{"formula": "Rb2CaH4", "sg": "I4/mmm, no. 139", "xc": "r2SCAN", "Fröhlich coupling constant α_h": 5.3, "electron Fröhlich coupling constant": 3.4}
{"formula": "BaYCuTe2S", "sg": "Cmcm, no. 63", "xc": "r2SCAN with spin–orbit coupling", "remark": "The undoped crystal's own electrons and holes change the coefficient by 10 μV/K or more up to 10¹⁹ per cm³ at 900 K, and the second set's often at heavier doping and lower temperature too. Those values hang on the gap, and on giving electrons and holes the same relaxation time. r2SCAN usually makes a gap too narrow. HSE06 gives these bands a gap of 1.06 eV", "S (undoped, 600 K) [μV K⁻¹]": -115, "S (undoped, 900 K) [μV K⁻¹]": -109}
{"formula": "copper chromium selenophosphate", "sg": "C2, no. 5", "xc": "r2SCAN+rVV10", "energy above the ground-state hull [meV atom⁻¹]": 0.0, "cohesive energy [eV/atom]": 3.45, "D_calc [g/cm3]": 4.88}
{"formula": "filled skutterudite SrRu4Sb12", "xc": "r2SCAN", "α_V/3 at 300 K [×10⁻⁶ K⁻¹]": 9.1, "average linear thermal expansion coefficient between 300 and 1000 K [×10⁻⁶ K⁻¹]": 9.6, "full-QHA average linear expansion coefficient α at 300 K [×10⁻⁶ K⁻¹]": 9.6, "electronic contribution to the thermal expansion coefficient [×10⁻⁶ K⁻¹]": 0.2, "Grüneisen parameter γ at 300 K": 1.61, "(∂P/∂T)_V at 300 K [MPa/K]": 2.7}
{"formula": "GdBiO4", "sg": "P21/c, no. 14", "case": "T = 600 K", "xc": "r2SCAN", "cutoff frequency for 50% of the phonon heat transport [1/cm]": 50, "cutoff frequency for 90% of the phonon heat transport [1/cm]": 211}
{"formula": "shandite-type Co3InSnS2", "case": "T = 300 K", "xc": "r2SCAN", "a-axis lattice thermal conductivity of a single 100 nm grain [W/(m K)]": 4.7, "grain-interior phonon thermal conductivity parallel to b at 100 nm grain size [W/(m K)]": 4.7, "c-axis lattice thermal conductivity of a single 100 nm grain [W/(m K)]": 2.5}
{"formula": "alpha-copper(II) orthovanadate", "sg": "P-1, no. 2", "xc": "r2SCAN and HSE06", "high-frequency relative permittivity": 4.37, "ε_ionic": 4.56, "optical index n": 2.09, "birefringence Δn": 0.257, "optical reflectivity at photon energies below E_g": 0.124, "electronic polarizability [Å³ per formula unit]": 19.6}
{"formula": "cubic yttrium oxyfluoride", "sg": "F-43m, no. 216", "case": "T = 600 K", "xc": "r2SCAN", "size of cubic forces relative to harmonic forces in per cent for classical thermal motion": 21, "percentage contribution of four-phonon processes to the scattering of heat-carrying phonons": 10, "percentage of lattice thermal conductivity from wave-like tunnelling": 8}